Simulation summary

According to scalar-relativistic r²SCAN, the La–Ta pair (neutral atoms, isolated) (lowest electronic state found) has a ΔE from the lowest to the next-lowest electronic configuration found at R = 1.5 Å of 0.31 eV, a ΔE from the lowest to the next-lowest electronic configuration found at R = 1.6 Å of 0.54 eV, a ΔE from the lowest to the next-lowest electronic configuration found at R = 1.8 Å of 0.50 eV, a ΔE from the lowest to the next-lowest electronic configuration found at R = 2 Å of 0.06 eV and a ΔE from the lowest to the next-lowest electronic configuration found at R = 2.2 Å of 0.49 eV.

According to PBEsol on HSE06 geometries, an interstitial oxygen atom (O_i) in 4H-carborundum [P6_3mc, no. 186] (4H polytype, charge -1, spin 1/2, about Cs symmetry, nucleus: C with 4 Si at 1.88 to 1.90 Å, 3.6 Å from the atom with the most spin) (remark: this charge is never the stable one; probably depends on the cell's size) has an isotropic ¹³C hyperfine coupling constant of 31.4 MHz, a dipolar ¹³C hyperfine coupling constant T (A∥ = a_iso + 2T) of 0.27 MHz and an integrated spin magnetization in the atom's Voronoi volume of 0.007 electrons.

According to LAK on r²SCAN geometries, an O atom (bonded to 2 In and 2 Zn; 3.63 Å from the defect) at an O vacancy (charge 0; the missing O was bonded to 2 In, 1 Ga and 1 Zn; nearest metals Ga at 1.5 Å, Zn at 2.2 Å, In at 2.3 Å, In at 2.8 Å and Ga at 3.3 Å) in amorphous InGaZnO4 (cooled at 270 K/ps) (remark: such values missed their lab check; a learned potential made the glass) has a C_Q (e²qQ/h) of ¹⁷O of -3.00 MHz.

At the HSE level, AlN (wurtzite), In content 8.33% of cation sites (stress-free, one quasi-random Al44In4N48 cell) (remark: this method missed its lab check) shows a theoretical bandgap energy (counting any defect levels) of 4.8 eV.

According to ωB97M-V/SMD//B3LYP-D4, the aqueous cleavage of the Si-Ge bond of Si(OSiH3)2(GeH3)-GeH3 (a cluster model of SiGe under its native oxide) by water (3 further explicit waters, in pure water, direct path with no adduct) (remark: this method missed its lab check; the change with temperature is unreliable; ωB97M-V's barriers for Ge and SiGe are far above those from measured etch rates) has a ΔG‡(80 °C, largest rise from reactants or any earlier minimum) of 81.0 kJ/mol, a log10 of the Eyring rate constant per bond (s⁻¹) in pure water at 80 °C of 0.9, a ΔG‡(160 °C, largest rise from reactants or any earlier minimum) of 94.4 kJ/mol and a log10 of the Eyring rate constant per bond (s⁻¹) in pure water at 160 °C of 1.6.

At the ωB97M-V//ωB97X-D3(BJ) level, electron-impact cracking of Co(CO)4 gas to Co(CO)3⁺ + CO + 2e⁻ (remark: not checked against measurements; far from the other functionals) shows a minimum energy thermochemically required for the reaction at 0 K of 7.93 eV.

According to r²SCAN+rVV10, the reaction Si-C + NH3 → Si-NH2 + H-C of one molecule with one Si-C bond in amorphous SiC:H dielectric whose H atomic fraction is 42% (represented by Si40C44H60) (at one 1.9 Å bond picked as typical, with the attacked Si bonded to 4 C, and the leaving C to 2 H and 2 Si at angles of 106°, 108° and 109° to the bond, in the product) (remark: the glass is a bond-switching model) has a Bader charge on the attacked Si atom of 2.80 e, a leaving C Bader charge of -0.67 e, a partial charge (Bader) on the molecule's N of -1.58 e and a Bader charge on the transferred H atom of -0.01 e.

According to B3LYP-D4/C-PCM with 12 explicit outer waters, aqueous [VO2(H2PO4)(OH)]⁻ (tetrahedral, singlet, ligand bound by 1 phosphoryl O, protonated at phosphoryl O ×2; ligand, in any protonation state: phosphate) has a mean length of the V–O bonds to the ligand's phosphoryl donors of 1.851 Å, a mean V–oxo bond distance of 1.632 Å, an average V–O distance to the hydroxo ligands of 1.781 Å, a nHB donated to outer-shell waters of 3 and a total number of HBs accepted from the outer solvating waters of 10.